r2SCAN+rVV10 with HSE06 band edges predicts that R-3 CaSnO3(0001) on P42/mnm MgF2(101) has an Ev(CaSnO3) - Ev(MgF2) of 4.45 eV and an Ec(CaSnO3) - Ec(MgF2) of -0.374 eV. r²SCAN gives Y3Rh2Si3 [Cmcm, No. 63] a r2SCAN-calculated adhesion work W_adh at the interface with MgO(001) of 0.45 J/m2, a r2SCAN interfacial energy with MgO(001) of 1.76 J/m2 and a wetting ratio on MgO(001) (r2SCAN) of 0.20. r2SCAN+rVV10 gives Pm-3m ScAl3(100) on I-42d ZnSnSb2(100) (remark: this method failed a lab check: work of separation) an interface separation energy of 1.19 J/m2. r²SCAN predicts that tetragonal Ba2YTaO6 (partner: Al(001), face: (0 0 1)) has an adhesion work on the Al(001) surface (r2SCAN meta-GGA) of 0.73 J/m2 and a wetting ratio Wad/2γ with Al(001) (r²SCAN) of 0.34.